## (11-20) ordered Sn0.25Si0.75 surface (P3m1, trigonal), H-capped slab of thickness 4.1 Å
SCAN results
remark: doubtful: it includes the strain energy of another functional's geometry
surface energy relative to the bulk and H2 molecules: 0.130 J/m²

## (100) ordered Si0.5Sn0.5 surface (Pmm2, orthorhombic), H-capped slab of thickness 10.5 Å
PET-OMat-S (machine-learned potential) results
surface energy relative to the bulk and H2 molecules: 0.134 J/m²

## (110) 3C-silicon carbide surface, H-capped slab of thickness 10.8 Å
PBE results
remark: doubtful: it includes the strain energy of another functional's geometry
surface energy relative to the bulk and H2 molecules: -0.067 J/m²

## (001) diamond cubic silicon surface, H-capped slab of thickness 16.3 Å
PBEsol results
surface energy relative to the bulk and H2 molecules: 0.492 J/m²

## (110) zinc-blende Si0.5Ge0.5 surface, H-capped slab of thickness 9.8 Å
PET-MAD-S 1.6 (machine-learned potential) results
surface energy relative to the bulk and H2 molecules: 0.319 J/m²

## lonsdaleite (carbon) (P63/mmc, hexagonal), (10-11) slab, H-capped slab of thickness 12.5 Å
PET-OMAD-S (machine-learned potential) results
surface energy relative to the bulk and H2 molecules: -1.000 J/m²

## SnSiGe2 (P3m1), (11-20) surface, 4.1 Å film, hydrogen-capped
PET-OMAD-S (machine-learned potential) results
surface energy relative to the bulk and H2 molecules: 0.258 J/m²

## (0001) ordered Sn0.5Ge0.5 surface (R-3m, rhombohedral), H-capped slab of thickness 21.5 Å
PET-OMat-S (machine-learned potential) results
surface energy relative to the bulk and H2 molecules: 0.357 J/m²

## 4H-Ge (P63/mmc), (0001) surface, 20.0 Å film, hydrogen-capped
PBEsol results
surface energy relative to the bulk and H2 molecules: 0.195 J/m²

## tin germanide SnGe5 (Imm2, orthorhombic), (010) slab, H-capped slab of thickness 18.5 Å
WC results
remark: doubtful: it includes the strain energy of another functional's geometry
surface energy relative to the bulk and H2 molecules: 0.274 J/m²

## (010) GeSi5 surface (Imm2, orthorhombic), H-capped slab of thickness 17.4 Å
PBE results
surface energy relative to the bulk and H2 molecules: 0.094 J/m²

## (11-20) Ge3SiSn2 surface (P3m1, trigonal), H-capped slab of thickness 8.4 Å
PBEsol results
surface energy relative to the bulk and H2 molecules: 0.299 J/m²

## (100) GeSi3Sn2 surface (Imm2, orthorhombic), H-capped slab of thickness 8.2 Å
PBEsol results
surface energy relative to the bulk and H2 molecules: 0.251 J/m²

## (111) α-tin surface, H-capped slab of thickness 18.8 Å
PBE results
remark: doubtful: it includes the strain energy of another functional's geometry
surface energy relative to the bulk and H2 molecules: 0.406 J/m²

## SnSi2Ge3 (Pmn21), (100) surface, 8.2 Å film, hydrogen-capped
rev-vdW-DF2 results
remark: doubtful: it includes the strain energy of another functional's geometry
surface energy relative to the bulk and H2 molecules: 0.396 J/m²

## (100) ordered Ge0.75Si0.25 surface (C2/m, monoclinic), H-capped slab of thickness 13.0 Å
vdW-DF results
remark: doubtful: it includes the strain energy of another functional's geometry
surface energy relative to the bulk and H2 molecules: 0.301 J/m²